Simulation summary

Calculations on the +1% strained F–Si(O)–CH2–Si–Br dimer structure with VASP (PBE, half hole) yield a Si 2p binding energy shift of the right atom of 0.91 eV.
Calculations on F–Si–CH2–Si–Br dimers at +1% strain with VASP (PBE, half hole) yield a Si 2p binding energy shift of the right atom of 0.88 eV.
Calculations on the H–Si–Si–CH3 surface dimer under −0.5% strain with Quantum ESPRESSO (PBE, equivalent core) yield a Si 2p binding energy shift of the right atom of 0.39 eV.